Relaxed structures from a DFT study of interstitial Ge at the 30° Shockley partial in Si (Fd-3m)

They can include metastable forms and reference structures, such as a clean host or a free molecule. Learned potentials proposed many of the starting structures, and made any amorphous part.

The defect in the dipole's cell (GeSi576), relaxed in r2SCAN:
577
Lattice="20.5541 -18.8822 0.9265 19.5229 18.8822 -0.7957 0 0 15.3992" pbc="T T T"
Si 11.991 9.04 -0.315
Si 27.566 9.81 -0.27
Si 25.372 6.667 -0.168
Si 25.358 9.015 -0.183
Si 14.231 9.82 -0.203
Si 14.259 12.19 -0.186
Si 16.543 3.534 -0.077
Si 23.207 3.528 -0.052
Si 16.495 5.89 -0.146
Si 23.162 5.88 -0.116
Si 18.72 6.669 -0.117
Si 18.705 9.025 -0.137
Si 20.929 9.806 -0.133
Si 20.941 12.163 -0.108
Si 23.161 12.947 -0.134
Si 16.504 12.958 -0.12
Si 16.569 15.316 -0.052
Si 23.201 15.303 -0.071
Si 21 2.738 -0.032
Si 18.813 16.107 -0.025
Si 12.377 -0.414 0.142
Si 18.895 -0.402 0.092
Si 25.418 -0.42 0.144
Si 14.545 0.389 0.073
Si 21.096 0.384 0.08
Si 27.561 0.381 0.085
Si 19.035 -2.756 0.189
Si 12.42 -2.783 0.267
Si 25.712 -2.756 0.285
Si 28.079 -6.659 0.416
Si 10.287 -6.045 0.432
Si 10.284 -3.735 0.434
Si 30.318 -5.859 0.515
Ge 30.321 -3.429 0.464
Si 8.049 -6.738 0.551
Si 5.884 -2.776 0.667
Si 32.631 -2.693 0.821
Si 5.964 -0.394 0.844
Si 3.802 0.41 0.932
Si 39.577 -0.408 1.055
Si 37.39 0.396 1.1
Si 32.818 -0.354 1.241
Si 4.073 2.765 1.157
Si 6.339 3.532 1.241
Si 6.38 5.897 1.32
Si 33.111 3.593 1.422
Si 33.129 5.931 1.47
Si 8.627 6.653 1.522
Si 28.691 6.69 1.601
Si 28.686 9.034 1.623
Si 10.876 9.844 1.587
Si 9.192 -0.63 1.713
Si 10.95 2.696 1.683
Si 30.902 2.848 1.651
Si 13.134 5.885 1.684
Si 15.355 9.035 1.736
Si 13.171 3.52 1.767
Si 26.512 3.546 1.82
Si 19.834 5.881 1.818
Si 26.486 5.895 1.751
Si 15.364 6.673 1.762
Si 22.051 6.664 1.81
Si 22.034 9.016 1.79
Si 17.589 9.811 1.784
Si 24.251 9.796 1.752
Si 24.255 12.144 1.772
Si 17.61 12.17 1.807
Si 19.841 12.953 1.825
Si 17.667 2.743 1.873
Si 24.313 2.744 1.883
Si 19.883 3.526 1.882
Si 19.898 15.309 1.892
Si 22.123 16.106 1.877
Si 15.585 -0.403 2.048
Si 22.181 -0.407 2.035
Si 28.773 -0.376 1.981
Si 11.247 0.368 2.038
Si 17.787 0.39 2.016
Si 24.353 0.393 2.039
Si 17.979 -16.118 2.083
Si 20.202 -15.319 2.069
Si 20.245 -12.963 2.145
Si 20.157 -3.544 2.126
Si 15.717 -2.758 2.134
Si 22.369 -2.758 2.14
Si 15.818 -12.169 2.194
Si 22.473 -12.179 2.166
Si 15.816 -9.82 2.225
Si 22.484 -9.82 2.199
Si 18.031 -9.034 2.191
Si 24.716 -9.04 2.25
Si 18.005 -6.682 2.183
Si 24.7 -6.679 2.233
Si 13.566 -5.915 2.241
Si 20.22 -5.898 2.177
Si 13.521 -3.561 2.193
Si 26.874 -3.528 2.246
Si 11.384 -9.083 2.341
Si 26.93 -5.889 2.315
Si 9.173 -2.89 2.325
Si 30.865 0.587 2.259
Si 29.2 -9.846 2.409
Si 11.372 -6.742 2.367
Si 29.088 -2.692 2.351
Si 31.45 -6.656 2.474
Si 6.944 -5.964 2.495
Si 6.966 -3.624 2.541
Si 33.7 -5.895 2.657
Si 33.755 -3.529 2.73
Si 7.269 0.364 2.692
Si 36.026 -2.771 2.808
Si 2.739 -0.408 2.85
Si 0.553 0.399 2.896
Si 36.301 -0.417 3.011
Si 34.13 0.378 3.1
Si 7.485 2.707 3.148
Si 34.205 2.756 3.295
Si 32.024 6.705 3.415
Si 9.751 3.436 3.539
Si 29.782 3.706 3.538
Si 9.754 5.829 3.481
Si 29.784 6.013 3.538
Si 11.993 9.034 3.539
Si 11.988 6.653 3.584
Si 14.231 9.818 3.65
Si 27.58 9.799 3.578
Si 14.311 2.738 3.735
Si 27.638 2.771 3.734
Si 16.488 5.887 3.705
Si 23.168 5.885 3.736
Si 18.715 6.667 3.734
Si 25.38 6.675 3.683
Si 18.704 9.024 3.712
Si 25.363 9.023 3.668
Si 20.929 9.806 3.717
Si 14.256 12.187 3.668
Si 20.949 12.163 3.739
Si 23.172 12.948 3.713
Si 16.5 12.955 3.734
Si 21.003 2.742 3.821
Si 16.535 3.529 3.777
Si 23.21 3.533 3.802
Si 16.563 15.313 3.805
Si 23.225 15.306 3.773
Si 18.803 16.106 3.83
Si 18.911 -0.4 3.948
Si 21.1 0.389 3.947
Si 27.675 0.407 3.887
Si 21.289 -16.115 3.986
Si 16.889 -15.318 4.028
Si 23.529 -15.32 4.016
Si 19.04 -2.753 4.041
Si 12.222 -0.432 4.049
Si 25.499 -0.399 3.954
Si 14.431 0.387 3.956
Si 16.918 -12.963 4.101
Si 23.581 -12.961 4.093
Si 19.138 -12.175 4.078
Si 19.142 -9.819 4.112
Si 21.366 -9.035 4.12
Si 21.342 -6.679 4.11
Si 16.894 -5.898 4.109
Si 23.567 -5.899 4.143
Si 16.836 -3.546 4.06
Si 23.505 -3.543 4.085
Si 12.413 -2.779 4.124
Si 25.723 -2.746 4.133
Si 25.822 -12.184 4.163
Si 12.505 -9.846 4.239
Si 25.844 -9.817 4.188
Si 14.709 -9.038 4.16
Si 14.686 -6.689 4.155
Si 28.083 -9.035 4.307
Si 28.088 -6.655 4.264
Si 10.245 -5.925 4.289
Si 10.225 -3.563 4.298
Si 30.336 -3.444 4.308
Si 8.046 -6.736 4.401
Si 30.327 -5.833 4.358
Si 5.928 -2.796 4.509
Si 32.631 -2.729 4.649
Si 6.153 -0.434 4.629
Si 3.953 0.392 4.729
Si 30.925 0.599 4.723
Si 39.52 -0.408 4.934
Si 32.994 -0.399 5.001
Si 37.329 0.396 4.985
Si 4.098 2.756 4.994
Si 6.356 3.523 5.074
Si 33.137 3.605 5.241
Si 6.391 5.892 5.161
Si 33.14 5.942 5.315
Si 30.934 2.857 5.36
Si 8.634 6.653 5.367
Si 10.875 9.851 5.435
Si 10.921 2.682 5.549
Si 13.123 5.875 5.541
Si 28.69 6.72 5.498
Si 28.684 9.054 5.5
Si 13.154 3.506 5.624
Si 26.492 5.899 5.603
Si 15.357 6.666 5.614
Si 15.354 9.029 5.586
Si 22.034 9.017 5.64
Si 17.589 9.806 5.633
Si 24.25 9.797 5.603
Si 24.251 12.144 5.628
Si 28.98 -0.353 5.73
Si 17.671 2.747 5.722
Si 24.331 2.746 5.729
Si 19.885 3.531 5.733
Si 26.529 3.549 5.658
Si 19.836 5.884 5.668
Si 22.053 6.666 5.659
Si 17.616 12.164 5.653
Si 19.847 12.951 5.671
Si 19.91 15.308 5.732
Si 22.138 16.106 5.715
Si 17.8 0.394 5.849
Si 17.967 -16.117 5.936
Si 20.194 -15.317 5.923
Si 15.612 -0.403 5.861
Si 22.227 -0.402 5.881
Si 24.423 0.392 5.87
Si 20.241 -12.96 5.996
Si 15.827 -12.16 6.04
Si 22.47 -12.172 6.017
Si 22.487 -9.813 6.049
Si 18.036 -9.029 6.043
Si 18.008 -6.676 6.036
Si 20.224 -5.893 6.029
Si 13.527 -3.561 6.043
Si 20.162 -3.538 5.978
Si 15.721 -2.757 5.977
Si 22.376 -2.755 5.991
Si 11.089 0.348 5.989
Si 15.821 -9.812 6.075
Si 24.72 -9.031 6.101
Si 24.711 -6.667 6.081
Si 13.571 -5.914 6.085
Si 26.91 -3.507 6.084
Si 11.386 -9.076 6.169
Si 11.377 -6.74 6.17
Si 26.946 -5.874 6.16
Si 29.149 -2.686 6.158
Si 29.203 -9.846 6.258
Si 31.446 -6.648 6.324
Si 9.146 -2.88 6.304
Si 6.939 -5.969 6.352
Si 6.948 -3.63 6.421
Si 33.697 -5.897 6.513
Si 33.744 -3.532 6.584
Si 2.814 -0.407 6.636
Si 7.102 0.394 6.647
Si 36.011 -2.767 6.661
Si 0.631 0.4 6.687
Si 36.202 -0.404 6.895
Si 9.146 -0.627 6.961
Si 34.001 0.419 6.987
Si 7.454 2.726 7.02
Si 34.176 2.78 7.148
Si 9.746 5.837 7.336
Si 32.032 6.71 7.263
Si 9.734 3.447 7.396
Si 29.846 3.559 7.352
Si 29.827 5.912 7.376
Si 11.982 6.662 7.436
Si 11.99 9.045 7.391
Si 27.567 9.814 7.436
Si 25.377 6.671 7.532
Si 25.359 9.018 7.518
Si 14.233 9.817 7.499
Si 14.262 12.184 7.516
Si 14.323 2.738 7.582
Si 27.658 2.769 7.571
Si 16.54 3.536 7.625
Si 23.217 3.53 7.646
Si 16.493 5.893 7.555
Si 23.167 5.882 7.585
Si 18.718 6.671 7.585
Si 18.704 9.027 7.564
Si 20.929 9.808 7.569
Si 20.942 12.163 7.592
Si 23.162 12.948 7.567
Si 16.508 12.953 7.577
Si 16.578 15.311 7.641
Si 23.202 15.304 7.629
Si 27.832 0.422 7.667
Si 21.009 2.741 7.668
Si 18.822 16.107 7.668
Si 21.311 -16.114 7.822
Si 12.371 -0.414 7.845
Si 18.903 -0.398 7.798
Si 25.619 -0.391 7.765
Si 14.538 0.39 7.778
Si 21.108 0.387 7.786
Si 16.878 -15.317 7.881
Si 23.546 -15.32 7.852
Si 23.59 -12.96 7.935
Si 19.138 -12.173 7.93
Si 16.832 -3.54 7.911
Si 23.525 -3.533 7.929
Si 19.038 -2.751 7.891
Si 16.916 -12.96 7.951
Si 25.83 -12.187 8.006
Si 19.147 -9.816 7.962
Si 25.848 -9.817 8.035
Si 14.706 -9.037 8.011
Si 21.37 -9.03 7.971
Si 14.679 -6.688 8.008
Si 21.352 -6.673 7.959
Si 16.888 -5.894 7.96
Si 23.578 -5.89 7.991
Si 12.418 -2.783 7.968
Si 25.751 -2.741 7.973
Si 12.494 -9.826 8.09
Si 28.09 -6.649 8.114
Si 10.288 -6.044 8.134
Si 10.283 -3.735 8.136
Si 28.086 -9.031 8.155
Si 30.326 -5.824 8.213
Si 30.335 -3.433 8.156
Si 8.049 -6.736 8.255
Si 5.886 -2.777 8.367
Si 32.62 -2.724 8.509
Si 5.965 -0.394 8.543
Si 3.805 0.411 8.628
Si 39.62 -0.41 8.728
Si 37.447 0.4 8.753
Si 32.904 -0.388 8.912
Si 4.075 2.767 8.855
Si 6.34 3.535 8.941
Si 6.382 5.901 9.02
Si 33.137 3.605 9.12
Si 33.142 5.942 9.167
Si 8.629 6.659 9.223
Si 30.918 2.891 9.306
Si 28.703 6.702 9.312
Si 28.69 9.042 9.333
Si 10.874 9.864 9.29
Si 9.188 -0.63 9.417
Si 10.948 2.696 9.384
Si 13.133 5.885 9.385
Si 26.501 5.898 9.445
Si 15.355 9.037 9.439
Si 13.169 3.521 9.468
Si 26.542 3.548 9.5
Si 19.835 5.882 9.518
Si 15.363 6.674 9.464
Si 22.053 6.664 9.508
Si 22.035 9.017 9.49
Si 17.589 9.813 9.485
Si 24.252 9.796 9.453
Si 24.255 12.145 9.474
Si 17.61 12.171 9.509
Si 19.841 12.954 9.525
Si 17.67 2.745 9.571
Si 24.344 2.745 9.57
Si 19.886 3.528 9.579
Si 19.899 15.311 9.591
Si 22.124 16.107 9.576
Si 15.585 -0.402 9.748
Si 22.266 -0.399 9.702
Si 28.848 -0.375 9.662
Si 11.242 0.368 9.741
Si 17.787 0.391 9.714
Si 24.475 0.393 9.68
Si 17.999 -16.116 9.766
Si 20.216 -15.315 9.76
Si 20.252 -12.959 9.841
Si 20.17 -3.535 9.822
Si 15.717 -2.757 9.834
Si 22.386 -2.751 9.833
Si 30.935 0.605 9.768
Si 15.83 -12.159 9.893
Si 22.479 -12.173 9.863
Si 15.823 -9.811 9.924
Si 22.491 -9.814 9.898
Si 18.038 -9.027 9.89
Si 24.722 -9.032 9.949
Si 18.012 -6.675 9.881
Si 24.709 -6.67 9.932
Si 13.567 -5.912 9.942
Si 20.229 -5.889 9.875
Si 13.522 -3.558 9.894
Si 26.901 -3.515 9.939
Si 11.388 -9.076 10.045
Si 26.941 -5.878 10.013
Si 9.172 -2.89 10.027
Si 29.132 -2.696 10.014
Si 29.202 -9.838 10.111
Si 11.374 -6.737 10.069
Si 31.448 -6.628 10.182
Si 6.944 -5.963 10.198
Si 6.965 -3.624 10.244
Si 33.707 -5.893 10.359
Si 33.763 -3.529 10.425
Si 7.263 0.365 10.395
Si 36.04 -2.771 10.496
Si 2.741 -0.406 10.547
Si 0.558 0.402 10.59
Si 36.411 -0.427 10.66
Si 34.28 0.393 10.71
Si 7.482 2.707 10.849
Si 34.252 2.757 10.978
Si 32.034 6.699 11.116
Si 9.748 3.438 11.239
Si 29.787 3.674 11.218
Si 9.753 5.831 11.181
Si 29.798 5.992 11.244
Si 11.992 9.038 11.236
Si 11.986 6.656 11.282
Si 27.58 9.799 11.284
Si 14.312 2.738 11.434
Si 27.636 2.779 11.434
Si 16.489 5.887 11.405
Si 23.173 5.881 11.431
Si 18.715 6.667 11.433
Si 25.385 6.669 11.379
Si 18.704 9.025 11.413
Si 25.365 9.019 11.367
Si 14.23 9.823 11.352
Si 20.928 9.808 11.417
Si 14.255 12.193 11.374
Si 20.947 12.165 11.44
Si 23.17 12.95 11.414
Si 16.5 12.959 11.435
Si 21.013 2.741 11.512
Si 16.536 3.528 11.475
Si 23.221 3.528 11.489
Si 16.563 15.318 11.504
Si 23.222 15.308 11.474
Si 18.803 16.11 11.528
Si 18.936 -0.399 11.628
Si 21.136 0.388 11.612
Si 27.73 0.429 11.573
Si 21.292 -16.112 11.683
Si 16.922 -15.308 11.713
Si 23.531 -15.317 11.714
Si 19.045 -2.752 11.736
Si 12.222 -0.432 11.749
Si 25.547 -0.387 11.651
Si 14.431 0.386 11.655
Si 16.934 -12.955 11.795
Si 23.584 -12.957 11.792
Si 19.15 -12.168 11.776
Si 19.149 -9.813 11.811
Si 21.372 -9.029 11.819
Si 21.349 -6.673 11.809
Si 16.897 -5.897 11.807
Si 23.574 -5.891 11.841
Si 16.84 -3.544 11.757
Si 23.517 -3.534 11.78
Si 12.412 -2.779 11.825
Si 25.737 -2.737 11.825
Si 25.825 -12.178 11.862
Si 12.508 -9.849 11.94
Si 25.849 -9.808 11.888
Si 14.711 -9.038 11.86
Si 14.688 -6.689 11.855
Si 28.088 -9.019 12.008
Si 28.095 -6.633 11.968
Si 10.244 -5.925 11.991
Si 10.225 -3.563 11.999
Si 30.345 -3.374 12.016
Si 8.046 -6.736 12.105
Si 30.33 -5.785 12.071
Si 31.293 0.667 12.103
Si 5.925 -2.795 12.21
Si 32.661 -2.687 12.338
Si 6.143 -0.432 12.333
Si 3.94 0.393 12.437
Si 33.244 -0.383 12.625
Si 39.528 -0.404 12.633
Si 37.341 0.397 12.681
Si 4.093 2.757 12.696
Si 6.353 3.523 12.774
Si 33.19 3.588 12.939
Si 6.389 5.893 12.861
Si 30.989 2.874 13.047
Si 33.152 5.929 13.011
Si 8.633 6.655 13.066
Si 10.875 9.854 13.131
Si 10.921 2.682 13.248
Si 13.124 5.874 13.238
Si 28.691 6.697 13.2
Si 28.687 9.038 13.201
Si 13.155 3.505 13.321
Si 26.488 5.891 13.303
Si 15.357 6.666 13.313
Si 15.354 9.03 13.286
Si 22.034 9.015 13.338
Si 17.588 9.808 13.333
Si 24.25 9.794 13.301
Si 24.25 12.142 13.327
Si 17.674 2.745 13.417
Si 24.32 2.742 13.429
Si 19.889 3.527 13.425
Si 26.518 3.54 13.365
Si 19.837 5.882 13.364
Si 22.054 6.663 13.354
Si 17.613 12.167 13.355
Si 19.844 12.953 13.372
Si 19.904 15.311 13.435
Si 22.132 16.108 13.418
Si 17.814 0.391 13.534
Si 17.973 -16.116 13.632
Si 20.198 -15.317 13.623
Si 15.621 -0.404 13.552
Si 22.218 -0.404 13.565
Si 28.71 -0.301 13.608
Si 24.408 0.389 13.557
Si 20.243 -12.96 13.696
Si 15.836 -12.164 13.737
Si 22.472 -12.171 13.717
Si 22.488 -9.812 13.748
Si 18.037 -9.03 13.741
Si 18.007 -6.678 13.735
Si 20.223 -5.894 13.727
Si 13.529 -3.564 13.742
Si 20.162 -3.54 13.674
Si 15.723 -2.759 13.674
Si 22.376 -2.757 13.685
Si 11.089 0.348 13.688
Si 15.823 -9.815 13.774
Si 24.72 -9.028 13.8
Si 24.709 -6.665 13.783
Si 13.571 -5.918 13.784
Si 26.895 -3.493 13.789
Si 11.386 -9.083 13.869
Si 11.377 -6.745 13.87
Si 26.941 -5.864 13.864
Si 29.111 -2.631 13.856
Si 29.202 -9.842 13.957
Si 31.446 -6.643 14.02
Si 9.146 -2.88 14.004
Si 6.937 -5.966 14.052
Si 6.947 -3.628 14.122
Si 33.692 -5.878 14.215
Si 33.745 -3.505 14.288
Si 2.795 -0.405 14.347
Si 7.1 0.394 14.347
Si 30.688 0.68 14.323
Si 36.014 -2.757 14.361
Si 0.605 0.399 14.407
Si 36.208 -0.395 14.6
Si 9.146 -0.627 14.659
Si 34.006 0.422 14.726
Si 7.453 2.726 14.719
Si 34.181 2.777 14.867
Si 9.746 5.836 15.034
Si 32.018 6.677 14.958
Si 9.734 3.446 15.094
Si 29.805 3.46 15.086
Si 29.812 5.853 15.071
Si 11.983 6.658 15.132
Si 14.326 2.737 15.279
Si 27.589 2.727 15.298
Si 21.301 -16.115 15.529
Si 16.881 -15.322 15.582
Si 23.539 -15.322 15.556
Si 23.585 -12.963 15.636
Si 19.135 -12.178 15.63
Si 23.499 -3.552 15.633
Si 16.829 -3.545 15.61
Si 16.915 -12.966 15.653
Si 25.826 -12.192 15.706
Si 19.142 -9.823 15.662
Si 25.843 -9.823 15.735
Si 14.699 -9.052 15.71
Si 21.364 -9.039 15.671
Si 14.674 -6.698 15.707
Si 21.34 -6.684 15.659
Si 16.884 -5.901 15.659
Si 23.562 -5.905 15.692
Si 12.485 -9.851 15.787
Si 28.079 -9.038 15.855
